Computed values

cubic In3RuBa in Pm-3m, V_Ru[0], 40-atom simulation cell, with respect to the elemental phases; DFT-HSE06 (remark: doubtful: it includes the strain energy of another functional's geometry); formation enthalpy: 0.65 eV
trigonal MgAs2O6 in P-31m, V_O[0], 27-atom simulation cell, with respect to the elemental phases; DFT-PBEsol; formation enthalpy: 3.86 eV